Simulation summary

CH4N2Se (space group P4/nmm) by DFT (LDA) → theoretical smallest direct gap 3.509 eV
AuAsSe (space group P21/m) by optB88-vdW → density of electronic states g(E) within roughly 0.2 eV on either side of the Fermi level 0.460 states/eV per atom